DFT results

HSE06 run on SrBaNBr (space group R3m) (remark: doubtful) finished: harmonic mean of the directional hole effective masses = 6.753 m0